Calculated properties

r²SCAN gives K1 O2 Yb1 (P63/mmc) a mean Bader charge (K) of 0.81 e, a mean Bader charge (Yb) of 2.07 e and a mean Bader charge (O) of -1.44 e.
r2SCAN+rVV10 predicts that Cd1 Cl5 Rb1 Sn1 (C2/c) has a mean Bader charge (Rb) of 0.88 e, a mean Bader charge (Cd) of 1.17 e, a mean Bader charge (Sn) of 1.36 e and a mean Bader charge (Cl) of -0.68 e.
r2SCAN+rVV10 predicts that C5H8O5 (C2) has a mean Bader charge (C) of 0.86 e, a mean Bader charge (H) of 0.23 e and a mean Bader charge (O) of -1.22 e.
r²SCAN predicts that Y4Fe7Ge6 (Im-3m) has a mean Bader charge (Y) of 1.62 e, a mean Bader charge (Fe) of -0.09 e and a mean Bader charge (Ge) of -0.98 e.
r2SCAN+rVV10 gives Bi1 Te5 Y5 (C2/m) a mean Bader charge (Y) of 1.74 e, a mean Bader charge (Bi) of -1.78 e and a mean Bader charge (Te) of -1.38 e.
r²SCAN predicts that F1 La2 O5 Sb1 (P21/c) has a mean Bader charge (La) of 2.24 e, a mean Bader charge (Sb) of 3.02 e, a mean Bader charge (O) of -1.34 e and a mean Bader charge (F) of -0.82 e.
r2SCAN+rVV10 gives C4H7N3O6 (P21/c) a mean Bader charge (C) of 0.76 e, a mean Bader charge (H) of 0.22 e, a mean Bader charge (O) of -0.71 e and a mean Bader charge (N) of -0.11 e.
r²SCAN gives Li1 Mg2 Tl1 (Fm-3m) a mean Bader charge (Li) of 0.85 e, a mean Bader charge (Mg) of 1.36 e and a mean Bader charge (Tl) of -3.58 e.